Computed values

compound	system	method	remark	NQCC C_Q for ¹⁷O [MHz]
non-crystalline InGaZnO4	O atom (bonded to 1 In and 2 Ga; 2.62 Å from the defect) at an O vacancy holding one H (charge +1; as H on metal; the missing O was bonded to 1 In, 1 Ga and 2 Zn; nearest metals Ga at 1.9 Å, In at 2.3 Å, Zn at 2.6 Å, Zn at 3.1 Å and In at 3.6 Å)	HSE06 on r2SCAN geometries	such values missed their lab check; a learned potential made the glass; includes a lasting rearrangement of the glass	4.92